Computed values

MgCdSeS in P3m1
functional: r2SCAN
crystal density: 4.00 g/cc
formation energy with respect to competing phases: 52 meV atom⁻¹
E_coh per atom: 3.23 eV/atom